Calculated properties

* a-InGaO (In:Ga = 2:1), Ga atom (neighbours O at 1.80, 1.84, 1.87 and 1.94 Å; nearest metal Ga at 2.80 Å; 3.7 Å from the defect) at interstitial H (charge +1; as a hydroxyl; nearest metals Ga at 2.5 Å, In at 2.7 Å, In at 2.8 Å, Ga at 3.1 Å and In at 3.1 Å): HSE06 ΔSCF on r²SCAN geometries (remark: not checked against measurements; a learned potential made the glass; includes a lasting rearrangement of the glass; without the cell's charged background, about 0.2 eV higher per unit of positive charge) ΔBE(Ga 2p) relative to the Ga mean in the defect-free film 0.05 eV
* a-InGaO (In:Ga = 1:5), Ga atom (neighbours O at 1.82, 1.87 and 1.87 Å; H at 1.53 Å; nearest metal Ga at 3.13 Å; 1.53 Å from the defect) at interstitial H (charge -1; as H on metal; nearest metals Ga at 1.5 Å, In at 2.2 Å, Ga at 2.7 Å, Ga at 3.1 Å and Ga at 3.2 Å): LAK ΔSCF on r²SCAN geometries (remark: not checked against measurements; a learned potential made the glass; usually not the lowest form at this charge; without the cell's charged background, about 0.2 eV higher per unit of positive charge) ΔBE(Ga 2p) relative to the Ga mean in the defect-free film -0.07 eV
* amorphous Ga-Zn oxide (Ga:Zn = 1:5), nearest metal to an H on metal at an O vacancy holding one H (charge -1; with two electrons trapped on metals): r²SCAN ΔSCF (remark: not checked against measurements; a learned potential made the glass; without the cell's charged background, about 0.2 eV higher per unit of positive charge; some sites may ionize in a larger cell; most sites are probably less stable than at charge +1) average Ga 2p binding energy shift for 4 sites occupied by Ga, with respect to the Ga average in the defect-free film -0.06 eV, ΔE_B(Ga 2p) relative to the Ga average in the defect-free film (minimum of 4 Ga sites) -0.36 eV, ΔBE(Ga 2p) relative to the Ga mean in the defect-free film (max of 4 Ga sites) 0.48 eV
* a-GaZnO (Ga:Zn = 5:1), Ga atom (with a share of the trapped electrons; neighbours O at 1.90, 1.90 and 1.96 Å; nearest metal Ga at 2.64 Å; 1.52 Å from the defect) at an O vacancy (charge 0; the missing O was bonded to 3 Ga; nearest metals Ga at 1.5 Å, Ga at 1.8 Å, Ga at 2.4 Å, Zn at 3.2 Å and Ga at 3.5 Å): LAK ΔSCF on r²SCAN geometries (remark: not checked against measurements; a learned potential made the glass) ΔBE(Ga 2p) relative to the Ga mean in the defect-free film -0.26 eV
* pseudomorphic Al0.25Ga0.75N layer on a GaN(0001) substrate, Ga atom (bonded to 3 N at 1.86 to 1.87 Å; 2.4 Å from the defect's centre; 0.8 Å into the Al0.25Ga0.75N from the interface at the N face (000-1) of GaN) at an N vacancy (charge +3; 1.6 Å into the Al0.25Ga0.75N from the interface at the N face (000-1) of GaN) in a stack: HSE06 ΔSCF (remark: atoms' shifts narrowly missed their lab check; one small model of the interface; the alloy is an ordered stand-in) XPS binding-energy shift of Ga 2p from the same atom's defect-free value 1.93 eV
* a-GaZnO (Ga:Zn = 1:1), Ga atom (neighbours O at 1.86, 1.88 and 1.89 Å; H at 1.56 Å; nearest metal Ga at 3.03 Å; 1.56 Å from the defect) at an O vacancy holding one H (charge -1; as H on metal; the missing O was bonded to 2 Ga and 1 Zn; nearest metals Ga at 1.7 Å, Ga at 2.0 Å, Zn at 2.2 Å, Ga at 3.6 Å and Ga at 3.6 Å): r²SCAN ΔSCF (remark: not checked against measurements; a learned potential made the glass; metals trap two of the electrons; without the cell's charged background, about 0.2 eV higher per unit of positive charge) ΔBE(Ga 2p) relative to the Ga mean in the defect-free film -0.22 eV
* amorphous phase of In-Ga-Zn-O with 1:4:1 cation stoichiometry, Ga atom (neighbours O at 1.82, 1.86, 1.89 and 1.94 Å; nearest metal In at 3.01 Å; 1.73 Å from the defect) at an O vacancy (charge +2; the missing O was bonded to 3 Ga; nearest metals Ga at 1.7 Å, Ga at 2.3 Å, Ga at 2.3 Å, Ga at 3.4 Å and Ga at 3.6 Å): r²SCAN ΔSCF (remark: not checked against measurements; a learned potential made the glass; without the cell's charged background, about 0.2 eV higher per unit of positive charge) ΔBE(Ga 2p) relative to the Ga mean in the defect-free film 0.37 eV
* amorphous Ga-Zn oxide (Ga:Zn = 2:1), Ga atom (neighbours O at 1.81, 1.84, 1.87 and 1.89 Å; nearest metal Ga at 3.09 Å), defect-free, quenched sample 7: r²SCAN ΔSCF (remark: not checked against measurements; a learned potential made the glass) ΔBE(Ga 2p) relative to the Ga mean in the defect-free film 0.03 eV